Calculated properties

We ran revPBE on the (100) surface of rutile SnO2 (P42/mnm) (11.9 Å film) (remark: doubtful: it includes the strain energy of another functional's geometry) and found that its γ_surf is 0.91 J/m^2. When In2GaAs2Sb (Imm2, no. 44) is calculated with r²SCAN, the calculated electronic band gap is 0.16 eV. We ran WC on Bi3GaO6 (R3, no. 146) and found that its enthalpy of formation is -1.30 eV per atom. When MnP-type PdGe (Pnma) is calculated with GGA-PBE, the electronic density of states near the Fermi level (within about 0.4 eV) is 0.278 states/eV per atom. We ran r²SCAN on a Be dopant on a P site in a sheet of MnPTe3 (1 in every 6 substituted) (remark: doubtful: it includes the strain energy of another functional's geometry) and found that its ΔE_sub is -0.68 eV. We ran rev-vdW-DF2 on a sheet of W2SeTe3 (C2/m) (2 layers) and found that its ionization potential (IP) is 5.06 eV. When a (100) slab of D022 NbAl3 (3.8 Å thick layer) is calculated with GGA-PBEsol, the γ_surf is 2.19 J/m^2. We ran rev-vdW-DF2 on Se2S (C2, no. 5) (remark: doubtful: it includes the strain energy of another functional's geometry) and found that its mixing energy relative to Se and S in the P3221 structure is 23.82 meV per atom. When ordered Ga0.5Al0.5N (Pmn21, no. 31) is calculated with GGA-PBEsol, the unit cell dimension a is 3.146 Å, the b-axis length is 5.447 Å and the unit cell dimension c is 5.093 Å. When a two-dimensional crystal of β-GaSe (P63/mmc, no. 194) (thickness of 2 layers) is calculated with PBE+D3(BJ), the mean nearest-neighbour distance is 2.462 Å, the thickness excluding van der Waals radii is 12.80 Å and the average layer-to-layer distance is 7.986 Å. We ran GGA-PBEsol on a film, in (001) orientation, of MgPt2Al (thickness ≈ 10 Å, indices referred to the ordered cell, Cd substituted for the outermost Mg) and found that its mean nearest-neighbour distance is 2.563 Å, its thickness excluding van der Waals radii is 9.010 Å and its distance from a substituent to the closest unsubstituted atom of the slab is 2.727 Å. When In2ScN3 (Cmc21) is calculated with GGA-PBE, the calculated largest eigenvalue gap in the neighborhood of the Fermi level is 0.994 eV and the calculated E_LUMO − E_HOMO is 0.994 eV.